Calculated properties

Compound, Symmetry, Functional, Result
HfZr₈, I4/mmm, r²SCAN, Zr–Zr nearest-neighbor distance 3.17 Å; distance between the nearest hafnium and zirconium atoms 3.19 Å
Cu₇Rh, Fm-3m, r²SCAN, formation energy from the elements 0.00 eV atom⁻¹